triclinic Ni7PdSi8 (space group P-1, triclinic); r2SCAN; ħω_p 4.67 eV; root-mean-square Fermi velocity 6.36 ×10⁵ m/s; ρ_0 × λ 15.2 ×10⁻¹⁶ Ω m²; smallest principal plasma frequency 4.29 eV; maximum plasma frequency 4.85 eV; product of resistivity and electron mean free path along the most favourable axis 13.8 ×10⁻¹⁶ Ω m²
La2FeCo3 (space group Cm); r2SCAN; magnetization M 0.0 μB/atom
monoclinic La8FePd2 (space group C2/m, monoclinic); r2SCAN; magnetization M 0.0 μB/atom
hexagonal Mg2NbB6 (space group P6/mmm, hexagonal); r2SCAN; magnitude of the Nb quadrupole coupling constant 40.6 MHz; highest-frequency Nb NQR line 6.76 MHz; principal EFG component V_zz at the B site 1.03 ×10²¹ V/m²; boron electric field gradient (EFG) asymmetry parameter 0.16; magnitude of the B quadrupole coupling constant 1.01 MHz; highest-frequency B NQR line 0.506 MHz